Calculated properties

DD-PBE0 on HSE06 geometries run on α-GaN, Mo interstitial, charge +3, spin 3/2, about Cs symmetry, nucleus: Mo with 6 N at 2.04 to 2.45 Å and 5 Ga at 2.44 to 2.69 Å, part of the defect and with the most spin (remark: not checked against measurements) finished: ⁹⁵Mo quadrupolar coupling constant CQ = 0.92 MHz